Computed values

Nb2MoGa2 (P4/mbm), neutral interstitial H atom, 30-atom cell, from the pure elements; r2SCAN+D3(BJ)-ATM; formation energy: -0.40 eV